Calculated properties

Compound & Space group & System & Method & Remark & Result \\
\hline
a-InGaO (In:Ga = 1:2) & - & Ga atom (neighbours O at 1.81, 1.95 and 1.96 Å; H at 1.54 Å; nearest metal Ga at 3.11 Å; 1.54 Å from the defect) at an O vacancy holding one H (charge -1; as H on metal; the missing O was bonded to 3 Ga; nearest metals Ga at 1.9 Å, Ga at 2.2 Å, Ga at 2.5 Å, Ga at 2.5 Å and Ga at 2.9 Å) & r2SCAN ΔSCF & not checked against measurements; a learned potential made the glass; metals trap two of the electrons, and in HSE06 such forms are almost never as stable as charge +1; includes a lasting rearrangement of the glass; without the cell's charged background, about 0.2 eV higher per unit of positive charge & ΔBE(Ga 2p) relative to the Ga mean in the defect-free film -0.21 eV \\
W substituting for Ru at the Σ5 (210)[001] symmetric tilt grain boundary in CsCl-type RuAl & - & one solute atom per 1.19 nm² & r2SCAN meta-GGA & not checked against measurements & E$_{seg}$,min (from a substitutional site in bulk RuAl, negative if bound) -1.84 eV \\
Si$_{0.5}$Ge$_{0.5}$(001) channel strained to Si with HfO$_2$/SiO$_2$ as gate dielectric & - & O atom (bonded to 2 Si at 1.60 Å with an angle of 158°; 4.2 Å from the defect's centre; 3.0 Å into the amorphous SiO2 from the SiO2/HfO2 interface nearest the channel's upper face) at a Si dangling bond (backed by two Si and one Ge) with added F (charge 0; 0.2 Å into the amorphous SiO2 from the Si0.5Ge0.5/SiO2 interface at the channel's upper face) in a stack & r2SCAN ΔSCF on HSE06 geometries & atoms' shifts narrowly missed their lab check; one small model of the interface; the alloy is an ordered stand-in & ΔBE (O 1s, same atom, with defect minus without) -0.04 eV \\
diffusion of the interstitial F along the Σ5 (310)[001] symmetric tilt grain boundary in θ-CuAl2 & - & - & RPBE & not checked against measurements & defect segregation energy with respect to bulk CuAl$_2$ (negative = bound) -0.06 eV \\
gas-phase reaction Sc(N(CH$_3$)$_2$)3 + Si$_2$H$_6$ → ScH(N(CH$_3$)$_2$)2 + CH$_3$N(CH$_3$)SiH$_2$SiH$_3$ & - & - & ωB97X-D3(BJ) & - & r_Sc–H (new bond in product 1) 1.87 angstrom; Mayer bond index for the Sc-H bond formed in the first product 0.95; net atomic charge of Sc in the first product by Hirshfeld partitioning 0.64 e; Si-N bond length in the second product (bond formed by the reaction) 1.72 angstrom; Mayer bond order of the new Si-N bond in the second product 1.12; net charge on the second product's reaction-site silicon from Hirshfeld population analysis 0.26 e \\
SiHCl2 adsorbed on Si-terminated TaSi2(10-12) precovered with 3.9 N(CH3)2 per nm² & - & 1.53 nm² cell & rev-vdW-DF2 & this method missed its lab check on clean surfaces; the layer rearranges into a higher form than its reference, and a lower one may exist & formation energy relative to HCl(g), SiH$_4$(g) and H$_2$(g) -1.73 eV \\
ordered Ga$_{0.875}$Al$_{0.125}$As & F$\bar{4}$3m & substitutional Rh on the Al site, an ordered alloy & HSE06 hybrid DFT & a charge may not be stable & lowest stable charge state -2 e \\
wet-etch step in which H$_3$PO$_4$ in water breaks the Si-O bond of the SiO$_2$ cluster model Si(OH)$_2$F-OSiH$_3$ & - & 1 further explicit water, etchant at 1 mol/L, associative path & ωB97M-V/SMD//B3LYP-D4 & this method missed its lab check & E$_{el}$(reactant complex) − E$_{el}$(separated reactants) -51.1 kJ mol⁻¹; electronic energy change from the separated reactants to the first transition state (forming the Si-O bond) -40.1 kJ mol⁻¹; ΔE$_{el}$ (separated reactants → INT1 adduct) -45.1 kJ mol⁻¹; E$_{el}$(TS2, H transfer) − E$_{el}$(separated reactants) -8.4 kJ mol⁻¹; electronic energy change on forming the second intermediate (an adduct) from the isolated reactants -18.2 kJ mol⁻¹; ΔE(TS3, Si–O cleavage) relative to isolated reactants -15.9 kJ mol⁻¹ \\
clean (100) face of silicon with p(2×2)-ordered buckled dimers & - & band of the C-C stretch of CH3 bonded to C (mixed with the N-C stretch of CH2 bonded to C and N; the 3rd highest in wavenumber of 3 such; 2 modes per cell) at the reacting site after the step Hf(NEtMe)4 → Hf(NEtMe)3* + NEtMe*, 1.2 nm² cell & rev-vdW-DF2 & the product may have lower forms & mean bond distance of the stretching bonds 1.527 angstrom \\
a-InGaO (In:Ga = 1:5) & - & In atom (neighbours O at 2.11, 2.14, 2.16, 2.24, 2.34 and 2.36 Å; nearest metal Ga at 3.14 Å; 3.28 Å from the defect) at interstitial H (charge +1; as a hydroxyl; nearest metals Ga at 2.3 Å, Ga at 2.5 Å, In at 2.8 Å, Ga at 2.8 Å and In at 3.3 Å) & LAK ΔSCF on r2SCAN geometries & not checked against measurements; a learned potential made the glass; includes a lasting rearrangement of the glass; without the cell's charged background, about 0.2 eV higher per unit of positive charge & ΔBE(In 3d) relative to the In mean in the defect-free film 0.22 eV \\
the intermediate in the aqueous cleavage of the Ga-P bond of Ga(OH)2(H2O)-PH2 (a cluster model of GaP) by water & - & 6 further explicit waters, in pure water, hydrolysis; at this point: with the bond whole and no new group other than water on the metal & B3LYP-D4/C-PCM & - & length of the Ga–P bond to the leaving group 2.731 angstrom \\
hexagonal wurtzite AlN with a cation-site Zn fraction of 4.17% and an anion-site O fraction of 4.17% & - & stress-free, one quasi-random Al46Zn2N46O2 cell, uniform polarization reversal through the layered hexagonal structure & DFT (PBEsol) & the same calculation in r2SCAN+rVV10 missed its lab check; real films switch at far lower fields & forward intrinsic coercive field (maximum-slope estimate from the switching path) 27.5 MV/cm; intrinsic E$_c$ from the steepest slope of the path (backward) 27.6 MV/cm \\
GaN & - & substitutional P on the N site paired with substitutional Mn on the Ga site, in its lowest form at each charge & r2SCAN meta-GGA & not checked against measurements & E(+2/+1) - E$_{VBM}$ 0.44 eV; linear pressure coefficient of ε(+2/+1) − E$_{VBM}$ -1 meV/GPa; pressure coefficient of the (+2/+1) transition level relative to the conduction band, as depth below the CBM 37 meV/GPa \\
ordered Hf$_{0.5}$Zr$_{0.5}$O$_2$ & Pc & substitutional S on the O site, on the O site with 2 Hf + 1 Zr neighbours at a mean 2.11 Å, net spin 1 μB at charge +3 and 0 μB at charge +2, in a metastable form at charge +3 & DD-r2SCAN + one-dimensional multiphonon theory with HSE06 coupling & one charge is never the lowest (negative U); the host also self-traps holes; such values missed their lab check badly, and real capture can be far faster & direct nonradiative multiphonon hole capture cross section at T = 300 K, initial charge state +2 2.3e-18 cm² \\
Ge(100)(2×1) with 0.5 ML OH and 0.5 ML H paired on each dimer, with OH confined to one side of the row & - & F atom (in F2N; bonded to N; one of 2 alike) of reacted NF3 (split into F2N (on Ge) and F (on Ge)), coverage 0.78 per nm² & PBEsol ΔSCF on r2SCAN+rVV10 geometries & other products may be lower; less sure, as electrons probably drifted into a level that the hole pulls down & F 1s binding energy (referenced to the vacuum level of the adsorbate-free surface, calibrated to one measured line) 690.78 eV \\
reaction Sc(Me-amd)Cp2* + H* → Sc(Me-amd)(Cp)* + CpH* on Sc/Si-terminated ScSi(010) (axes c < a < b) & - & Me-amd: N,N'-dimethylacetamidinate & RPBE//rev-vdW-DF2 & this method puts whole depositions too far uphill; an adsorbate's ring lies on the surface, and has nearly left its metal & energy of reaction with all species adsorbed separately 0.03 eV \\
reaction N2H4* → 2 NH2* on Ru(0001) precovered with 1.9 (MeCp) per nm² & - & 1.59 nm² cell & r2SCAN+rVV10//rev-vdW-DF2 & the same calculation in rev-vdW-DF2 missed its lab check on clean surfaces' barriers; the clean surface's cell may differ in width & ΔΔE_TS (covered − clean, each vs. gas phase) 0.64 eV \\
RuO$_4$* → RuO$_3$* + O* on a RuSi(110) slab (CsCl type, Ru/Si-terminated) with a preadsorbed O coverage of 12.3 nm⁻² & - & 0.97 nm² cell & rev-vdW-DF2 & this method missed its lab check on clean surfaces' barriers; the surface itself rearranges; the layer rearranges into a higher form than its reference, and a lower one may exist; an adsorbed state may be short-lived; the layer has a lower arrangement that the search missed; the barrier may be too high, as the path starts above the reactants' lowest state; the search may have missed a lower arrangement of the layer; may include a further rebuilding of the surface; an earlier saddle may be higher & forward activation barrier from the adsorbed reactant 0.76 eV \\
clean (10$\bar{1}$0)-oriented AlN surface & - & surface Al atom (bonded to 3 N, and to N of the adsorbate; 0.1 Å above the adsorbate-free surface's top heavy atom; one of 2 alike) beside intact adsorbed Hf(NEtMe)4, coverage 0.59 per nm² & PBEsol ΔSCF on r2SCAN+rVV10 geometries & its lab check passed, but had no case like this; partly dissociated, with a bond stretched by over 18%; at best metastable, as a reacted form is lower & Al 2p3/2 binding energy shift relative to the substrate peak -0.17 eV \\
bixbyite Y$_2$O$_3$ & - & substitutional Sb on the Y site, on the Y site with 6 O neighbours at a mean 2.28 Å, net spin 0 μB at charge -2 and 1 μB at charge -3 & DD-r2SCAN & a lower electronic state was found; it has rearranged away from the named sites; one charge is never the lowest (negative U); one vibration describes it poorly; the host also self-traps holes; from an extrapolated curve; such barriers missed their lab check, and real ones can be far lower & activation barrier for capture of a hole at charge -3, Marcus model 2.06 eV \\
oxidative addition PtCl2(CO)2(g) + PH3(g) → PtH(PH2)Cl2(CO)2(g) & - & - & transition-state theory with Eckart tunneling on CCSD(T)//ωB97X-D3(BJ) & the same calculation in ωB97M-V missed its lab check on rates; may be far slower at low pressure; its basis overbinds saddles with such heavy atoms, so the barrier is probably too low & decadic logarithm of the reaction rate constant in cm³ per molecule per second at 100 °C in the high-pressure limit -32.9; decadic logarithm of the reaction rate constant in cm³ per molecule per second at 200 °C in the high-pressure limit -28.7; decadic logarithm of the reaction rate constant in cm³ per molecule per second at 300 °C in the high-pressure limit -26.0; decadic logarithm of the reaction rate constant in cm³ per molecule per second at 400 °C in the high-pressure limit -24.0 \\
a-In$_2$O$_3$ & - & In atom (bonded to 6 O; 3.97 Å from the defect) at an O vacancy holding one H (charge -1; as H on metal; the missing O was bonded to 3 In; nearest metals In at 1.7 Å, In at 1.9 Å, In at 2.2 Å, In at 3.3 Å and In at 3.7 Å) & HSE06 on r2SCAN geometries & such values missed their lab check, which had only other elements; a learned potential made the glass; the structure isn't a minimum in HSE06; it may ionize in a larger cell; metals trap two of the electrons, and in HSE06 such forms are almost never as stable as charge +1 & C_Q (e²qQ/h) of ¹¹⁵In 196 MHz \\
a free-standing (101) film of 6 cation layers cut from anatase (I41/amd) TiO2 & - & 2×1 cell, bare, doped with 2 In for Ti and 1 O vacancy per 39 Å² cell, dopants in the second cation layer & LDA on r2SCAN+rVV10 geometries & the same calculation in r2SCAN+rVV10 missed its lab check & energy change on moving In from the film's middle to the site, negative if favorable 0.007 eV per In \\
ferroelectric orthorhombic HfO$_2$ & - & substitutional Ta on the Hf site paired with substitutional La on the Hf site, charge -3, spin 1/2, about C1 symmetry, nucleus: O with 1 Ta at 2.00 Å, 1 Hf at 2.04 Å and 1 La at 2.45 Å, 2.0 Å from the atom with the most spin & DD-PBE0 on HSE06 geometries & the electron may be partly the host's own & ¹⁷O isotropic hyperfine coupling constant -1.14 MHz; A$_{dip}$(¹⁷O) (A∥ = A$_{iso}$ + 2A_dip) -6.73 MHz; ¹⁷O nuclear quadrupole coupling e²Qq/h 2.03 MHz; net spin within the atom's Voronoi cell 0.060 electrons \\
β-Si$_3$N$_4$(0001) (clean, reconstructed surface) & - & one impact of a neutral 15 eV Ar atom, incident along the normal, on a line that passes 1.78 Å from N 0.8 Å below the top and 0.46 Å from Si 1.9 Å below the top, slab at 0 K, depths below the host's highest atom, negative above it & r2SCAN molecular dynamics & one trajectory, not a mean & potential energy gain after 59.9 fs 9.23 eV; potential energy gain after 76.7 fs 7.52 eV; potential energy gain after 93.6 fs 5.59 eV; potential energy gain after 107.6 fs 3.67 eV; potential energy gain after 121.6 fs 3.30 eV; potential energy gain after 135.7 fs 3.48 eV \\
the gas-phase abstraction Cu(dmap)2 + CH3 → Cu(CH3N(CH3)CH2C(CH3)O)(dmap) + CH4 & - & dmap: 1-dimethylamino-2-propoxide & transition-state theory with Eckart tunneling on ωB97M-V//ωB97X-D3(BJ) & not checked against measurements; spin-contaminated & log10 of the per-collision reaction probability at 100 °C in the high-pressure limit -7.2; log10 of the per-collision reaction probability at 200 °C in the high-pressure limit -6.6; log10 of the per-collision reaction probability at 300 °C in the high-pressure limit -6.2; log10 of the per-collision reaction probability at 400 °C in the high-pressure limit -5.8 \\
gaseous SbEt & - & name: ethylantimony & binary-encounter-Bethe (BEB) theory on G0W0 levels//ωB97X-D3(BJ) & not checked against measurements & total electron impact ionisation cross-section at 10 eV 0.709 Å²; total electron impact ionisation cross-section at 12 eV 1.73 Å²; total electron impact ionisation cross-section at 15 eV 3.28 Å²; total electron impact ionisation cross-section at 20 eV 5.99 Å²; total electron impact ionisation cross-section at 30 eV 9.34 Å²; total electron impact ionisation cross-section at 50 eV 11.4 Å² \\
single Zr adatom at a type-A step edge (square microfacet) of Ag(111) & - & - & r2SCAN+rVV10 & this method missed its lab check on metal adatoms; the adatom is metastable, as it's lower once it enters or rearranges the surface; functionals disagree on its spin & energy change on adsorbing a free atom at the step's foot (negative if bound) -4.011 eV \\
F substituting for O in amorphous Al$_2$O$_3$ sandwiched between Ru(0001) electrodes & - & 4.3 Å from the electrode's outer plane at interface 1, in the amorphous Al2O3, at a site bonded to 3 Al, 10.5×10¹³ per cm² & LAK & one site in one model; another form of the defect shifts it differently; only its sign was checked against measurements & ΔΦ$_B$,n (> 0 when the effective work function increases) -1.09 eV \\
Sn_Zr substitutional defect in amorphous Ni$_{50}$Zr$_{50}$ & - & mean over sites & r2SCAN meta-GGA & a learned potential made the glass & Bader charge on the Sn atom -0.46 e; QTAIM atomic volume of Sn 22.3 Å3; on-site magnetic moment of Sn 0 μB; shortest interatomic distance from Sn 2.58 angstrom \\
a-GaZnO (Ga:Zn = 2:1) & - & O atom (bonded to 2 Ga and 1 Zn; 2.53 Å from the defect) at interstitial H (charge +1; as a hydroxyl; nearest metals Ga at 2.3 Å, Ga at 2.4 Å, Ga at 2.6 Å, Zn at 2.6 Å and Zn at 3.0 Å) & LAK on r2SCAN geometries & such values missed their lab check; a learned potential made the glass & ¹⁷O NMR quadrupolar coupling parameter C_Q 3.98 MHz \\
reaction Si3H8* → SiH3SiH2* + SiH3* on Si-terminated MnP-type RhSi(011) (axes b < a < c) precovered with 10.1 F per nm² & - & 1.58 nm² cell & harmonic transition-state theory on RPBE//rev-vdW-DF2 & the surface itself rearranges; the layer rearranges into a lower form than its reference; the layer has a lower arrangement that the search missed; counts from the reactant's rearranged layer; the top may be too high, as its layer is in a higher form than the reactant's; may include a further rebuilding of the surface; only an estimate, as no saddle converged; the reactant is unbound in this method, so this means little & decadic logarithm of the forward rate coefficient in s⁻¹ at 200 °C -3.6; decadic logarithm of the forward rate coefficient in s⁻¹ at 300 °C -0.5; decadic logarithm of the forward rate coefficient in s⁻¹ at 400 °C 1.6 \\